Calculated properties

compound & space group & case & functional & remark & result & expt. \\
\hline
KLiCrO₄ & I4̄ & +1% biaxial strain in the (001) plane & HSE03 & - & calculated band gap 4.30 eV & - \\
La₃Ni₂N₆ & I4/mmm & - & PET-MAD-S 1.6 (machine-learned potential) & not the ground state & volume 13.9 Å³/atom & - \\
Rb2Al2BiAsH2 & Pm & -2.4% uniaxial strain along [010] & DFT-HSE06 & - & lattice constant a 7.032 Å; lattice constant b 12.60 Å; lattice constant c 7.444 Å; density 4.115 g/cm³; mean distance to the nearest neighbour 2.170 Å; shortest distance from Al to its first shell of neighbours 1.657 Å & - \\
B₅PAs₃Sb & R3m & - & DFT-PBEsol & - & hole mass (harmonic mean over directions) 0.291 m_e & - \\
NbPdSi & Pnma & +2% uniaxial strain along [100], other dimensions held & DFT-HSE06 & - & calculated band gap 0.00 eV & - \\
In3GaO & Pm-3m & - & DFT-PBEsol & - & volume 21.2 Å³/atom & - \\
Sc₆Sn₂As & P6̄2m & - & PET-MAD-S 1.6 (machine-learned potential) & - & formation energy -0.78 eV/atom & - \\
MgSnP₂O₈ & C2/m & +1% biaxial strain in the (010) plane & DFT-r2SCAN & - & calculated band gap 3.73 eV & - \\
Sc₂SiO & R3̄m & - & LAK & doubtful: it includes the strain energy of another functional's geometry & formation energy -1.72 eV/atom & - \\
CsHg₄Bi₃ & P4/mmm & - & M06-SX & - & calculated band gap 0.00 eV & - \\
C₈H₁₂S₄ & P1̄ & at 4.5 GPa & r2SCAN+D3(BJ) & doubtful: the cell isn't fully relaxed & volume 8.9 Å³/atom & - \\
Mo₂NiCuAl₄ & Amm2 & - & PET-OMat-S (machine-learned potential) & doubtful: the cell is unstable against strain in DFT & bulk modulus 151 GPa & - \\
YGaN2 & P-3m1 & - & M05 & - & calculated band gap 1.97 eV & - \\
Pd₃In₂Sn₃ & R3̄m & - & PET-OMAD-S (machine-learned potential) & - & formation energy -0.20 eV/atom & - \\
Ti3TaNb2GeSi2 & Amm2 & - & mTASK & - & density of states within about 0.2 eV of the Fermi level 0.648 states/eV per atom & - \\
ordered In₀.₅Sc₀.₅BN₂ & I4̄2m & - & DFT-HSE06 & - & volume 9.7 Å³/atom & - \\
beryllium oxide (BeO) & P4₂/mnm & +3% biaxial strain in the (100) plane & DFT-HSE06 & - & onset of strong absorption (10 per μm) 9.462 eV; reflectance at 589 nm 5.741 %; refractive index at 589 nm 1.630; extinction coefficient at 589 nm 0.000; refractive index at 193 nm 1.732; extinction coefficient at 193 nm 0.000 & unstrained BeO (hexagonal, P63mc): refractive index = 1.72 (at 589 nm) \\
MoPd & R3̄m & - & WC & - & density of states within about 0.2 eV of the Fermi level 1.061 states/eV per atom; mean Fermi velocity 5.281 10⁵ m/s & - \\
Mn₅FeCo₄ & P4/mmm & - & MEAM (force field) & - & bulk modulus 172 GPa & - \\
Mg₃Pt₂In₂ & R3̄m & - & DFT-r2SCAN & - & bulk modulus 97 GPa & - \\
VSnS3Se & Ima2 & +2% biaxial strain in the (001) plane & PET-OMat-S (machine-learned potential) & - & volume 23.8 Å³/atom & - \\
Al₃MoRu₂ & P4/mmm & - & r2SCAN+rVV10 & - & formation energy -0.52 eV/atom & - \\
Zn5Se4Te & R3m & - & DFT-r2SCAN & - & volume 23.9 Å³/atom & - \\
Cd₅Cu & P4/mmm & - & DFT-r2SCAN & doubtful: the k-mesh, or the interpolation on it, may be too coarse & density of states within about 0.2 eV of the Fermi level 0.357 states/eV per atom & - \\